{"formula": "YSiTe3", "sg": "P-31m", "case": "atomically thin sheet, layer count 3", "xc": "HISS", "mean electron mass [electron masses]": 0.31}
{"formula": "V3Ni2", "sg": "Fmmm", "xc": "r2SCAN", "density of states within about 0.4 eV of the Fermi level [states/eV per atom]": 0.901}
{"formula": "Hf2Pt2InSb", "sg": "I-42d", "case": "(110) surface, 8.9 Å film", "xc": "LDA", "work function [eV]": 4.19}
{"formula": "cadmium diarsenide (CdAs2)", "sg": "I4_122", "case": "Ni-for-Cd substitution (NiCd), site fraction 1/8", "xc": "LAK", "remark": "doubtful: it includes the strain energy of another functional's geometry", "substitution energy [eV]": 1.70}
{"formula": "RbGeVCl6", "sg": "P312", "case": "neutral native Ge interstitial (Ge_i), cell size N_atoms = 27", "xc": "HSEsol", "calculated widest gap near the Fermi level [eV]": 2.384, "calculated gap between filled and empty levels [eV]": 0.286, "net spin moment of the cell [μB]": 8, "largest spin moment on one atom [μB]": 2.504}
{"formula": "InAlPAs", "sg": "P-4m2", "case": "neutral antisite As on the P sublattice (AsP), cell size N_atoms = 32", "xc": "r2SCAN", "mean outward shift of the defect site's first shell of neighbours [Å]": 0.056, "largest shift of a host atom [Å]": 0.061}
{"formula": "Ga6AlAs4Sb3", "sg": "Cm", "case": "neutral Sb vacancy (site 3 of 3), 42-atom cell", "xc": "HSE06", "calculated gap between filled and empty levels [eV]": 0.000, "largest spin moment on one atom [μB]": 0.088}
{"formula": "Au3Ge2", "sg": "P-1", "xc": "PBEsol", "lattice constant a [Å]": 5.297, "lattice constant b [Å]": 5.643, "lattice constant c [Å]": 6.735, "density [g/cm³]": 13.27, "mean distance to the nearest neighbour [Å]": 2.593, "shortest distance between two atoms [Å]": 2.559}
{"formula": "Zn4S3Se", "sg": "Pmc2_1", "case": "Ga-for-Zn substitution (GaZn) (site 2 of 4), site fraction 1/16", "xc": "SevenNet-0 (machine-learned potential)", "substitution energy [eV]": 0.60}
{"formula": "Ba2MnS3", "sg": "Pnma", "case": "Al-for-Mn substitution (AlMn), x_Al = 25%", "xc": "PBEsol+DMFT", "remark": "not the ground state", "largest lasting moment of a d shell in the paramagnet [μB]": 4.736, "largest instantaneous moment of a d shell [μB]": 4.765}
{"formula": "Hf4SSe3Te4", "sg": "Pm", "case": "Ta substituting for Hf (site 3 of 4), 1 in 8", "xc": "r2SCAN+D3(BJ)", "lattice constant a [Å]": 6.590, "lattice constant b [Å]": 3.811, "lattice constant c [Å]": 13.12, "mean distance from the doped site to its 6 nearest neighbours [Å]": 2.679, "change in volume per atom [%]": -2.063}
{"formula": "BeCdSe2", "sg": "Pmc2_1", "xc": "HSE06", "calculated smallest direct gap [eV]": 2.498}
{"formula": "hafnium germanate (HfGeO4)", "sg": "P-42_1m", "case": "(100) face, 6.9 Å thick", "xc": "rSCAN", "electron affinity [eV]": 4.12}
{"formula": "Cu7Zn", "sg": "Fm-3m", "case": "Au substituting for Zn, 1 in 4", "xc": "HISS", "density of states within about 0.4 eV of the Fermi level [states/eV per atom]": 0.202}
{"formula": "(100)-oriented Y3Fe2B2N3 surface", "sg": "I4/mmm", "case": "3.4 Å thick", "xc": "HSE06", "remark": "doubtful", "work function [eV]": 2.83}
{"formula": "CoI2O6", "sg": "P21", "case": "(001) surface, 9.3 Å film", "xc": "HSE06", "largest spin moment on one atom [μB]": 2.682}
{"formula": "MgCd3Zn2O6", "sg": "Pm", "case": "La substituting for Mg, 1 in 4", "xc": "r2SCAN", "calculated widest gap near the Fermi level [eV]": 0.679, "calculated gap between filled and empty levels [eV]": 0.000}
{"formula": "MoCo2Al", "sg": "Fm-3m", "case": "(110) surface, 8.2 Å film", "xc": "HSE06", "calculated band gap [eV]": 0.00}
{"formula": "NaLiCuF6", "sg": "P312", "case": "(11-20) surface, 10.1 Å film", "xc": "PBEsol", "remark": "doubtful: this method may have relaxed the cell to another structure than the given one", "work function [eV]": 8.45}
{"formula": "(10-10)-oriented ScCu3Ga2 surface", "sg": "P6_3/mmc", "case": "3.6 Å thick", "xc": "HSE06", "calculated band gap [eV]": 0.00}
{"formula": "(100)-oriented YMnPdSi2 surface", "sg": "I-4m2", "case": "8.0 Å thick", "xc": "optB88-vdW", "density of states within about 0.2 eV of the Fermi level [states/eV per atom]": 0.754, "spin polarisation near the Fermi level [%]": -17.20, "largest spin moment on one atom [μB]": 3.661}
{"formula": "half-Heusler ZrNiBi", "case": "Pt-for-Ni substitution (PtNi), site fraction 1/8", "xc": "PBEsol", "substitution energy [eV]": -0.49}
{"formula": "(110)-oriented inverse Heusler Fe2CoGe surface", "case": "6.0 Å thick", "xc": "MACE-MPA-0 (machine-learned potential)", "surface energy [J/m²]": 1.78}
{"formula": "Ni4AuZn3", "sg": "Pmma", "xc": "r2SCAN+rVV10", "density of states within about 0.4 eV of the Fermi level [states/eV per atom]": 0.573}
{"formula": "(11-20)-oriented Sc2In2S surface", "sg": "R-3m", "case": "5.2 Å thick", "xc": "r2SCAN+SOC", "work function [eV]": 3.62}
{"formula": "(10-10)-oriented FePt5 surface", "sg": "P-62m", "case": "12.4 Å thick", "xc": "r2SCAN", "work function [eV]": 5.21}
{"formula": "Cs2NH5", "sg": "Cm", "case": "neutral H vacancy defect (VH) (site 1 of 4), 32 atoms per supercell, pure elements as reference", "xc": "r2SCAN", "defect formation energy [eV]": 0.90}
{"formula": "Nb2AlC MAX phase", "sg": "P6_3/mmc", "case": "Re-for-Al substitution (ReAl), site fraction 1/8", "xc": "HSE12s", "density of states within about 0.4 eV of the Fermi level [states/eV per atom]": 0.356}
{"formula": "Y2Cr2CSi2", "sg": "C2/m", "case": "neutral Si vacancy defect (VSi), cell size N_atoms = 28", "xc": "r2SCAN", "mean outward shift of the defect site's first shell of neighbours [Å]": 0.019, "largest shift of a host atom [Å]": 0.109}
{"formula": "Pb4S3Se", "sg": "Fmm2", "case": "neutral Se vacancy, 32-atom cell, from the pure elements", "xc": "LDA", "remark": "doubtful: it includes the strain energy of another functional's geometry", "defect formation energy [eV]": 2.47}
{"formula": "Sr2H2BrI", "sg": "P4mm", "case": "S substituting for Br, 1 in 4", "xc": "PBEsol", "net spin moment of the cell [μB]": 0.926, "largest spin moment on one atom [μB]": 0.498}
{"formula": "(100)-oriented LaZrAs surface", "sg": "P4/nmm", "case": "10.4 Å thick", "xc": "r2SCAN", "density of states within about 0.2 eV of the Fermi level [states/eV per atom]": 0.950}